According to r2SCAN+rVV10 shifted to the HSE06 gap, C₇HClKNO₄ [P2₁/c] has a n(589 nm) at 24° from c of 1.62, a principal refractive index at 589 nm (35° from a) of 2.23 and a nb(589 nm) of 2.25.